Calculated properties

ordered HfTe1.5S1.5 (Pm, #6), sheet, 1 ML / PBE+D3(BJ) / density of states within about 0.2 eV of the Fermi level: 0.160 states/eV per atom